DFT results

[r2SCAN] SrPd4Si4 (I4/m): bulk elastic modulus = 118 GPa